## Na₂CdGe₂S₆ (Cc, monoclinic)
PBE0 results
formation energy: -0.78 eV per atom